First-principles data

pristine Mo(110) compared to a-SiO2 with a surface OH density of 4.1 per nm², initial uptake of tricarbonyl(trimethylenemethane)ruthenium after the inhibitor butanal (100 Pa; a full layer wherever it stays), 10 Pa precursor partial pressure by transition-state theory on rev-vdW-DF2//r2SCAN+rVV10 (no better than guessing on published processes) (remark: this method missed its lab check on sticking probabilities; first steps on ideal surfaces, not a film's selectivity; one patch of a glass that a learned potential made; the limits are for a further step that takes 1 s or no time; the reference surface relaxed to a lower form; the slab has a lower form; this approach missed its lab check on selectivity; uptake on Mo(110) may be too high) → lower limit of log10 of the uptake rate on Mo(110) over that on SiO2 (250 °C) -27.3, lower limit of log10 of the uptake rate on Mo(110) over that on SiO2 (350 °C) -23.1, upper limit of log10 of the uptake rate on Mo(110) over that on SiO2 (250 °C) -24.9, upper limit of log10 of the uptake rate on Mo(110) over that on SiO2 (350 °C) -19.1